Calculated properties

r2SCAN meta-GGA run on BaGeOF4 in Pbcm, self-trapped hole (STH) finished: self-trapping energy EST = 1.08 eV, Et − Ev = 2.70 eV, lattice deformation energy = 1.62 eV
r²SCAN+rVV10 run on Rb2TbScTe4 in P2/m, self-trapped hole (remark: no self-trapped carrier was found) finished: self-trapping energy EST = 0.00 eV
r²SCAN+rVV10 run on C8H14ClGaN6S2 in P-1, self-trapped hole (STH) finished: self-trapping energy EST = 0.23 eV, Et − Ev = 0.56 eV, lattice deformation energy = 0.33 eV, hopping barrier = 0.23 eV
r2SCAN meta-GGA run on La4Si2O7Se3 in I41/amd, self-trapped hole (STH) finished: self-trapping energy EST = 0.52 eV, Et − Ev = 1.26 eV, lattice deformation energy = 0.74 eV
r²SCAN+rVV10 run on ordered GeSe0.75S0.25 in P-1, electron trapped by its own lattice distortion (remark: no self-trapped carrier was found) finished: self-trapping energy EST = 0.00 eV
r²SCAN+rVV10 run on SnZnSbAs in Cc, electron trapped by its own lattice distortion (remark: no self-trapped carrier was found) finished: self-trapping energy EST = 0.00 eV
r2SCAN meta-GGA run on Pb2BO3Br in P321, self-trapped hole (STH) finished: self-trapping energy EST = 0.38 eV, Et − Ev = 1.23 eV, lattice deformation energy = 0.85 eV, hopping barrier = 0.22 eV
r2SCAN meta-GGA run on lithium hexahydridoplatinate(IV) (Li2PtH6) in Fm-3m, self-trapped hole (STH) finished: self-trapping energy EST = 0.90 eV, Et − Ev = 3.64 eV, lattice deformation energy = 2.68 eV, hopping barrier = 0.53 eV
r2SCAN meta-GGA run on LaOS in Cmce, self-trapped hole (STH) (remark: no self-trapped carrier was found) finished: self-trapping energy EST = 0.00 eV
r²SCAN+rVV10 run on C19H20O in Cmc21, electron trapped by its own lattice distortion finished: self-trapping energy EST = 0.19 eV, level depth from the CBM (E_CBM − E) = 0.82 eV, lattice deformation energy = 0.63 eV
r2SCAN meta-GGA run on MgAl2O4 in Cmcm, self-trapped electron (remark: no self-trapped carrier was found) finished: self-trapping energy EST = 0.00 eV
r²SCAN+rVV10 run on C8H13CdCl2N5O4 in P-1, electron trapped by its own lattice distortion finished: self-trapping energy EST = 0.48 eV, level depth from the CBM (E_CBM − E) = 1.14 eV, lattice deformation energy = 0.66 eV
r2SCAN meta-GGA run on zirconium rhodium antimonide (ZrRhSb) in F-43m, electron trapped by its own lattice distortion (remark: no self-trapped carrier was found) finished: self-trapping energy EST = 0.00 eV
r2SCAN meta-GGA run on ZnAu2F8 in P21/c, self-trapped hole finished: self-trapping energy EST = 0.55 eV, Et − Ev = 1.52 eV, lattice deformation energy = 0.97 eV, hopping barrier = 0.14 eV
r2SCAN meta-GGA run on rhombohedral LaAlO3 in R-3c, self-trapped hole finished: self-trapping energy EST = 0.33 eV, Et − Ev = 1.15 eV, lattice deformation energy = 0.82 eV
r²SCAN+rVV10 run on barium titanium sulfide (Ba3TiS5) in I4/mcm, electron trapped by its own lattice distortion finished: self-trapping energy EST = 0.06 eV, level depth from the CBM (E_CBM − E) = 0.41 eV, lattice deformation energy = 0.35 eV
r²SCAN+rVV10 run on strontium zinc phosphide (Sr2ZnP2) in Cmc21, electron trapped by its own lattice distortion (remark: no self-trapped carrier was found) finished: self-trapping energy EST = 0.00 eV
r2SCAN meta-GGA run on zinc sulfide (ZnS) in P3m1, electron trapped by its own lattice distortion (remark: no self-trapped carrier was found) finished: self-trapping energy EST = 0.00 eV
r²SCAN+rVV10 run on beryllium cadmium tin arsenide (BeCdSn2As4) in I-4, electron trapped by its own lattice distortion (remark: no self-trapped carrier was found) finished: self-trapping energy EST = 0.00 eV
r2SCAN meta-GGA run on magnesium molybdenum nitride (Mg3MoN4) in Pmn21, electron trapped by its own lattice distortion finished: self-trapping energy EST = 0.30 eV, level depth from the CBM (E_CBM − E) = 0.90 eV, lattice deformation energy = 0.60 eV, hopping barrier = 0.14 eV
r²SCAN+rVV10 run on ordered Mg0.25Cd0.75Se in P-43m, self-trapped hole (STH) (remark: no self-trapped carrier was found) finished: self-trapping energy EST = 0.00 eV
r2SCAN meta-GGA run on Ba2TiOF6 in Cc, self-trapped electron finished: self-trapping energy EST = 1.29 eV, level depth from the CBM (E_CBM − E) = 2.57 eV, lattice deformation energy = 1.28 eV, hopping barrier = 0.35 eV
r²SCAN+rVV10 run on ordered Sn0.125Ge0.875Te in R3m, self-trapped hole (STH) (remark: no self-trapped carrier was found) finished: self-trapping energy EST = 0.00 eV
r2SCAN meta-GGA run on sphene (calcium titanium silicate) in C2/c, self-trapped hole (STH) finished: self-trapping energy EST = 0.99 eV, Et − Ev = 2.37 eV, lattice deformation energy = 1.38 eV, hopping barrier = 0.45 eV